## Mo_W in freestanding 1L WS$_2$ (2H phase, biaxial strain ε = +2%)
r2SCAN+rVV10 results
ground-state charge for electron chemical potential at midgap: 0.00 e